Calculated properties

r2SCAN run on Nb2N [P-31m], Sc migration by the vacancy mechanism, on Nb's site, paired with a vacancy of Nb (remark: this method missed its lab check) finished: E_a for diffusion at constant c_v = 3.20 eV